Calculated properties

bare Ge(100) p(2×2) surface with tilted dimers, reacted NH (inserted into a surface Ge-Ge bond), coverage = 0.78/nm2
functional: r2SCAN on r2SCAN+rVV10 geometries
remark: other products may be lower
adsorbate-induced VL shift vs. the surface before adsorption: -0.03 eV